{"compound": "ZnInGaSnN4", "space_group": "P-421m", "method": "r2SCAN", "density [g/cc]": 6.57, "decomposition energy ΔEd (compound minus competing phases) [meV/atom]": 34, "cohesive energy (E_coh) [eV per atom]": 3.84}
{"compound": "Ni12Mg8Ge4C", "space_group": "R3m, No. 160", "system": "treated as non-magnetic", "method": "r2SCAN", "density [g/cc]": 6.00, "cohesive energy (E_coh) [eV per atom]": 3.96, "electronic DOS g(EF) [per eV per atom]": 0.396}
{"compound": "Ga12Ir13Si16", "space_group": "Pm-3m, No. 221", "method": "r2SCAN", "density [g/cc]": 10.12, "decomposition energy ΔEd (compound minus competing phases) [meV/atom]": 9, "cohesive energy (E_coh) [eV per atom]": 5.46, "electronic DOS g(EF) [per eV per atom]": 0.27}
{"compound": "AlCuK2P2", "space_group": "P-4m2, No. 115", "method": "r²SCAN+rVV10", "density [g/cc]": 3.02, "decomposition energy ΔEd (compound minus competing phases) [meV/atom]": 47, "cohesive energy (E_coh) [eV per atom]": 3.35}
{"compound": "Hf2MgSrS6", "space_group": "C2/m, No. 12", "method": "r2SCAN", "density [g/cc]": 4.39, "decomposition energy ΔEd (compound minus competing phases) [meV/atom]": -6, "cohesive energy (E_coh) [eV per atom]": 5.33}
{"compound": "Fe10O11", "space_group": "C2, No. 5", "method": "r²SCAN+U+rVV10", "density [g/cc]": 5.49, "decomposition energy ΔEd (compound minus competing phases) [meV/atom]": 44}
{"compound": "ZrBa2Se4", "space_group": "I4/mmm, No. 139", "method": "vdW-DF3-opt2", "density [g/cc]": 5.21, "decomposition energy ΔEd (compound minus competing phases) [meV/atom]": 54}
{"compound": "Pa2CuAu3", "space_group": "Fmmm", "method": "r2SCAN", "density [g/cc]": 15.38, "decomposition energy ΔEd (compound minus competing phases) [meV/atom]": 12, "cohesive energy (E_coh) [eV per atom]": 4.95, "electronic DOS g(EF) [per eV per atom]": 0.38}
{"compound": "Tl2CaC2N4", "space_group": "P-3m1, No. 164", "method": "r²SCAN+rVV10", "density [g/cc]": 5.54, "decomposition energy ΔEd (compound minus competing phases) [meV/atom]": 61, "cohesive energy (E_coh) [eV per atom]": 5.03}
{"compound": "Sn2ZrSe4", "space_group": "Pbam, No. 55", "method": "r²SCAN+rVV10", "density [g/cc]": 5.36, "decomposition energy ΔEd (compound minus competing phases) [meV/atom]": 37, "cohesive energy (E_coh) [eV per atom]": 4.28}
{"compound": "Ba11Sb4Te5", "space_group": "Cc, No. 9", "method": "r²SCAN+rVV10", "density [g/cc]": 5.16, "decomposition energy ΔEd (compound minus competing phases) [meV/atom]": 81, "cohesive energy (E_coh) [eV per atom]": 4.07}
{"compound": "Pd2Ni3Si5", "space_group": "P21/c, No. 14", "method": "r2SCAN", "density [g/cc]": 6.73, "decomposition energy ΔEd (compound minus competing phases) [meV/atom]": 44, "cohesive energy (E_coh) [eV per atom]": 5.01, "electronic DOS g(EF) [per eV per atom]": 0.29}